r2SCAN predicts that monoclinic Ga2O3 (C2/m, monoclinic) (β-gallia-type structure, axes b < c < a, β = 104°, in tension along [100], other stresses relaxed) has a transverse strain ε_[010] under an applied tensile strain of 1% of -0.3 %, a transverse strain ε_[010] under an applied tensile strain of 2.5% of -0.7 %, a transverse strain ε_[010] under an applied tensile strain of 5% of -1.4 %, a transverse strain ε_[010] under an applied tensile strain of 7.5% of -2.0 %, a transverse strain ε_[010] under an applied tensile strain of 8.8% of -2.3 % and a transverse strain ε_[010] under an applied tensile strain of 10% of -2.6 %. r²SCAN+rVV10 gives a C atom (bonded to H and 2 C; one of 3 alike) of intact adsorbed MgCp2 on β-Si3N4(0001) with 6.0 NH2 and 6.0 NH per nm² (coverage 0.67 per nm²) (remark: partly dissociated, with a bond stretched by over 18%) a C–H bond length of 1.08 Å, a C-C bond distance of 1.41 Å and a height relative to the topmost heavy atom of the surface before adsorption of 2.5 Å. r²SCAN + a Boltzmann size-effect model predicts that B2 AlNi (Pm-3m, cubic) ((001) top surface, current in that plane and perpendicular to [100], single crystal with fully diffuse surfaces) (remark: not checked against measurements; its bulk resistivity comes from a calculation that missed its lab check) has a film resistivity ρ at t = 5 nm, T = 295 K of 13.5 μΩ·cm, a film resistivity ρ at t = 10 nm, T = 295 K of 10.0 μΩ·cm and a film resistivity ρ at t = 20 nm, T = 295 K of 7.85 μΩ·cm. transition-state theory on rev-vdW-DF2//r²SCAN+rVV10 predicts that the reaction HfCp(NMe2)3 → C11H22HfN3* + H* (by C-H scission; HfCp(NMe2)3 = (cyclopentadienyl)tris(dimethylamido)hafnium) at a full inhibitor layer of acetic acid (bound by AcOH → C2H3O2* + ½ H2; 6.7 per nm²) on bare (111) face of copper (1.48 nm² cell, gas at 10 Pa) (remark: not checked against measurements; a product has no bond to the surface, and might desorb; assumes that the H is carried off; the inhibitors move aside, over an unknown barrier; with estimated vibrations) has a log10 of the site-normalized net reaction rate in s⁻¹ at 150 °C, with competing channels neglected of -25.1, a log10 of the site-normalized net reaction rate in s⁻¹ at 250 °C, with competing channels neglected of -20.8 and a log10 of the site-normalized net reaction rate in s⁻¹ at 350 °C, with competing channels neglected of -17.9. transition-state theory on rev-vdW-DF2//r²SCAN+rVV10 gives dicarbonyl(methylcyclopentadienyl)(nitrosyl)molybdenum adsorbed on a full inhibitor layer of acetylacetone (enol) (bound by Hacac → C5H7O2* + ½ H2; 3.3 per nm²) on bare (110) face of molybdenum (1.54 nm² cell, gas at 10 Pa) (remark: not checked against measurements; with estimated vibrations) a log10 of the equilibrium fractional coverage of the molecular (non-dissociated) precursor state at 250 °C, ignoring its reactions of -9.6. scalar-relativistic r²SCAN predicts that an isolated pair of neutral Rb and Rh atoms (lowest electronic state found, spin-unrestricted) has a net number of unpaired spins at a separation of 0.9 Å of 0.00, a net number of unpaired spins at a separation of 1 Å of 0.00, a net number of unpaired spins at a separation of 1.1 Å of 0.00, a net number of unpaired spins at a separation of 1.2 Å of 0.00, a net number of unpaired spins at a separation of 1.3 Å of 0.00 and a net number of unpaired spins at a separation of 1.4 Å of 0.00. ωB97X-D3(BJ) gives gaseous HfCl4(OH2)⁺ (doublet, cation of: aquatetrachlorohafnium) a widest Cl–Hf–O angle of 146 °. r²SCAN ΔSCF predicts that an O atom (neighbours Zn at 2.02 Å (which has 3 O), Zn at 2.03 Å (4 O), In at 2.16 Å (6 O), In at 2.17 Å (6 O); 2.52 Å from the defect) at an O vacancy (charge 0; the missing O was bonded to 1 Ga and 2 Zn; nearest metals Ga at 1.5 Å, Zn at 1.5 Å, Zn at 2.2 Å, Ga at 3.2 Å and Ga at 3.6 Å) in amorphous InGaZnO4 (remark: not checked against measurements; a learned potential made the glass) has an O 1s XPS binding energy shift vs. the mean over O atoms in the defect-free film of -0.47 eV. LAK + Boltzmann transport with a constant mean free path gives YNiAl (P-62m) (r2SCAN structure) (remark: the same calculation in r2SCAN missed its lab check; so anisotropic that a polycrystal's value can lie far from the mean) an apparent carrier concentration from the magnitude of the mean Hall coefficient at 295 K of 16.7 ×10²² cm⁻³ and a μH(295 K) per nm of mean free path of 0.304 cm2/V·s. ωB97M-V/C-PCM//B3LYP-D4 predicts that H3O⁺-assisted Si–N scission of Si(OSiH3)(NH2)2-NHSiH3 (SiON cluster model) by HF in water (3 further explicit waters, etchant at 1 mol/L, its parts already together, associative path) (remark: this method missed its lab check) has a ΔG of adduct intermediate IM4 with respect to the separate reactants at 25 °C of -77.5 kJ/mol, a G_rel of the fifth TS (2 H transfers) at 25 °C, referenced to the free reactants of -75.0 kJ/mol, a ΔG(INT5, adduct) at 25 °C relative to separated reactants of -139.5 kJ/mol, a TS6 Gibbs energy vs. free reactants (Si-N bond rupture, 25 °C) of -116.5 kJ/mol and a G_rel of the product complex (25 °C, reference: infinitely separated reactants) of -137.6 kJ/mol. r²SCAN+rVV10 predicts that antipolar orthorhombic (Pbca) HfO2 with Mg on 3.12% of the cation sites and compensating vacancies on 1.56% of the O sites (clamped to the polar phase's (001) plane at +1% biaxial strain, in its own lowest orientation, one quasi-random Hf31MgO63 cell) (remark: not checked against measurements) has a shortest edge length of the pseudo-cubic unit cell of 4.961 Å, a length of the middle pseudocubic axis of 5.065 Å and a largest pseudocubic lattice parameter of 5.275 Å. r2SCAN predicts that zinc and niobium co-doped GaN, hexagonal BN-like polymorph with planarity enforced, 4.17% and 2.08% of cation sites respectively (stress-free, one quasi-random Ga45Zn2NbN48 cell) (remark: not checked against measurements) has a unit-cell edge length a of 3.308 Å and a cell parameter c of 4.763 Å. r²SCAN+rVV10 predicts that one Ag atom on a free-standing 1H-WS2 monolayer with an S tetravacancy, two adjacent sites vacant in both the top and bottom faces (where it lands) has a net atomic charge of Ag from Bader analysis of 0.13 e, an Ag magnetic moment (Hirshfeld) of 0.02 μ_B, a total spin moment of the cell of 1 μ_B and a distance of closest approach between Ag and W atoms of 2.79 Å. r2SCAN predicts that the single-layer Shockley stacking fault, (3,1) in Zhdanov's notation, in the (0001) plane of hexagonal CSi (P63mc, hexagonal) (4H polytype, Zhdanov numbers counted towards the Si face, under 3% tensile strain along the plane's normal, counting the work against that constant stress) has an expansion normal to the fault plane of 0.001 Å and a fault-induced potential step ΔV (electron potential energy), crossing towards the cation face of -0.003 eV. harmonic transition-state theory on optB88-vdW//rev-vdW-DF2 predicts that the reaction SiCl3N(C(CH3)(NCH3))(CH3)* → Me-amd* + SiCl3* on Si-terminated NiSi2(111) (Me-amd: N,N'-dimethylacetamidinate) (remark: the same calculation in rev-vdW-DF2 missed its lab check on barriers; only an estimate, as no saddle converged) has a log10 of the reverse rate constant in s⁻¹ at 300 °C, per site at unit coverages of -5.0 and a log10 γ at 300 °C, γ = reaction probability per gas-surface collision of -8.0. ωB97M-V//ωB97X-D3(BJ) predicts that the gas-phase reaction GeCl2(NH2)⁻ → GeCl2⁻ + NH2 (remark: not checked against measurements) has an energy change on dissociation at 0 K of 3.29 eV. r²SCAN-D4//ωB97X-D3(BJ) gives gaseous CoO(OH)2 (name: dihydroxooxocobalt) (remark: not checked against measurements) an adiabatic ionisation energy to the rearranged cation of 10.74 eV, a VEA of 1.63 eV, an electron affinity E(optimized neutral) − E(optimized anion) of 2.54 eV and a negative-ion vertical detachment energy of 3.44 eV. transition-state theory on ωB97M-V//PBE0-D3(BJ) gives the gas-phase reaction Ge(NEtMe)4 + HF → GeF(NEtMe)3 + HNEtMe (remark: not checked against measurements; the reactants first form a complex; the barrier from the reactants' complex may be much higher) a log10(k_obs/s⁻¹) under pseudo-first-order conditions, 100 Pa co-reactant, 200 °C of 2.5, a log10(k_obs/s⁻¹) under pseudo-first-order conditions, 100 Pa co-reactant, 300 °C of 2.5 and a log10(k_obs/s⁻¹) under pseudo-first-order conditions, 100 Pa co-reactant, 400 °C of 2.6. r²SCAN + SOC gives orthorhombic LaZn2 (Imma, orthorhombic) (r2SCAN structure, axes a < c < b) an areal ballistic conductance for transport normal to the (001) plane of 0.468 ×10¹⁵ S/m², an areal ballistic conductance for transport normal to the (100) plane of 0.509 ×10¹⁵ S/m², an areal ballistic conductance for transport normal to the (010) plane of 0.520 ×10¹⁵ S/m², an areal ballistic conductance for transport normal to the (110) plane of 0.540 ×10¹⁵ S/m², an areal ballistic conductance for transport normal to the (101) plane of 0.501 ×10¹⁵ S/m² and an areal ballistic conductance for transport normal to the (011) plane of 0.506 ×10¹⁵ S/m². transition-state theory on optB88-vdW//r²SCAN+rVV10 (no better than guessing on published processes) gives the initial uptake of dicarbonyl(methylcyclopentadienyl)(nitrosyl)molybdenum after the inhibitor aniline (100 Pa; a full layer wherever it stays) on uncovered W(110) vs. NH2/NH-terminated amorphous Si3N4 (4.3 and 4.3 per nm² respectively) (precursor at 10 Pa) (remark: r2SCAN+rVV10 missed its lab check on sticking probabilities; first steps on ideal surfaces, not a film's selectivity; one patch of a glass that a learned potential made; the slab has a lower form; this approach missed its lab check on selectivity; uptake on W(110) may be too high) a log10 of the uptake rate ratio of W(110) to Si3N4 at 150 °C of 9.8, a log10 of the uptake rate ratio of W(110) to Si3N4 at 250 °C of 9.0 and a log10 of the uptake rate ratio of W(110) to Si3N4 at 350 °C of 8.4. r2SCAN gives an O vacancy near the interface of HfO2 on Si(001) (2.6 Å into the amorphous HfO2 from interface 2, the lower (001) face of Si against HfO2, at a site bonded to 3 Hf) (remark: one site in one model; one charge is only metastable; the glass itself may hold the carrier; the same calculation in HSE06 missed its lab check) a thermodynamic transition level ε(+1/0) relative to the Si valence band maximum of 1.33 eV. HSE06 gives a palladium substitutional in c-Si (in its lowest form at each charge) (remark: a charge isn't stable at this strain) a (+2/+1) transition level above the valence band maximum under -2% biaxial (001) in-plane strain, for the lowest-energy orientation of -0.201 eV, a (+2/+1) transition level above the valence band maximum under +2% biaxial (001) in-plane strain, for the lowest-energy orientation of -0.167 eV, a Fermi level above EV at which the stable charge state changes between +2 and +1, for the lowest-energy defect orientation at -1% strain under uniaxial stress along [110] of -0.051 eV and a Fermi level above EV at which the stable charge state changes between +2 and +1, for the lowest-energy defect orientation at +1% strain under uniaxial stress along [110] of -0.046 eV. CCSD(T)//ωB97X-D3(BJ) gives the gas-phase dissociative electron attachment e⁻ + IrH(PF3) → IrH⁻ + PF3 (remark: not checked against measurements; includes a large, rough spin-orbit shift) a thermochemical threshold at 0 K of 1.02 eV. r²SCAN+rVV10//rev-vdW-DF2 gives SiH3I adsorbed on Si-terminated C49-TiSi2(021) (axes a < c < b) (remark: the same calculation in rev-vdW-DF2 missed its lab check on binding energies; some starts fell apart, so it may be short-lived) a Gibbs adsorption energy within the harmonic approximation at 200 °C and 10 Pa of 0.85 eV, a Gibbs adsorption energy within the harmonic approximation at 300 °C and 10 Pa of 1.09 eV and a Gibbs adsorption energy within the harmonic approximation at 400 °C and 10 Pa of 1.33 eV. ωB97M-V/C-PCM//B3LYP-D4 gives the aqueous cleavage of the Ge-Si bond of Ge(SiH3)(OH)2-SiH3 (a cluster model of SiGe) by water (helped by NH3) (3 further explicit waters, etchant at 1 mol/L, associative path) (remark: this method missed its lab check; ωB97M-V's barriers for Ge and SiGe are far above those from measured etch rates) a largest free energy barrier at 25 °C measured from the reactants or any preceding minimum of 110.4 kJ/mol and a log10 of the Eyring rate constant per bond (s⁻¹) at 25 °C and 1 M etchant of -6.6. HSE06 on r²SCAN geometries gives an O atom (bonded to 1 Ga and 3 Zn at 1.90 to 2.02 Å) in amorphous Ga-Zn oxide (Ga:Zn = 1:5) (defect-free, quenched sample 2) (remark: such values missed their lab check; a learned potential made the glass) a ¹⁷O QCC (C_Q) of 1.40 MHz. ωB97X-D3(BJ) gives gaseous SiO⁻ (doublet, anion of: silicon monoxide) (remark: more diffuse functions might bind the anion more) a net atomic charge of silicon in the Hirshfeld scheme of -0.42 e, a net atomic charge of oxygen in the Hirshfeld scheme of -0.58 e, a Hirshfeld spin population on the Si atom of 0.86 and a Hirshfeld spin population on the O atom of 0.14. r2SCAN predicts that SnS-structured monolayer GeSe (at +1% biaxial strain, in a form with the polar displacement turned along the zigzag axis, on the polar form's lattice) (remark: not checked against measurements) has a ΔE vs. the polar structure of 746.25 meV per 4-atom cell. HSE06 on r²SCAN geometries gives an In atom (neighbours O at 2.06, 2.10, 2.20, 2.20, 2.45 and 2.48 Å; nearest metal Ga at 3.01 Å; 5.13 Å from the defect) at an O vacancy (charge +1; the missing O was bonded to 1 In and 2 Ga; nearest metals Ga at 1.8 Å, In at 2.3 Å, Ga at 2.6 Å, Ga at 3.4 Å and Ga at 3.8 Å) in amorphous In-Ga-Zn-O (In:Ga:Zn = 2:3:1) (remark: not checked against measurements; a learned potential made the glass; this method's Ga and In couplings were 30 to 70% too small in two measured radicals; the isotropic part lacks core polarization; this form is never the stable one in HSE06) a ¹¹⁵In Fermi contact hyperfine coupling of 66.4 MHz, a weakest principal hyperfine coupling to the indium-115 nucleus of 64.3 MHz, a principal value of A(¹¹⁵In) with the second-largest magnitude of 64.6 MHz and a ¹¹⁵In hyperfine coupling tensor principal component (largest in magnitude) of 70.4 MHz. r²SCAN+rVV10 predicts that the reaction [C2H3O2]* + HfCl4 → Cl* + [C2H3O2]HfCl3 at a full inhibitor layer of acetic acid (bound by AcOH + OH* → C2H3O2* + H2O; 3.4 per nm²) on amorphous SiO2 with 4.1 OH/nm² (1.45 nm² cell) (remark: an unconfirmed saddle; one patch of a glass that a learned potential made; the slab has a lower form) has a transition-state Bader charge of the reacting Si atom of 3.31 e, a transition-state Bader charge of the reacting O atom of -1.36 e, a transition-state Bader charge of the reacting Hf atom of 2.53 e and a transition-state Bader charge of the reacting Cl atom of -0.66 e. PBE0-D3(BJ)//ωB97X-D3(BJ) predicts that the O⁻ + CrCl4⁺ ion-pair channel of gas-phase CrOCl4 under electron impact (remark: not checked against measurements) has a thermochemical threshold at 0 K of 10.91 eV. r²SCAN+rVV10 gives Cl2 on bare tetragonal rutile TiO2(110) (coverage 0.87 per nm², intact) (remark: not checked against measurements; depends on the slab's thickness) an E_ads (negative for stable adsorption) of -0.58 eV.